Calculated properties

At the GGA-PBEsol level, fcc Ni shows a net moment of 0.61 μB/atom. As measured, it has a saturation moment per atom of 0.61 μB (fcc).
At the GGA-PBE level, a sheet of NiBr2 (two layers, turned 180°, Br over a deeper Br) shows a net moment of 0.67 μB/atom.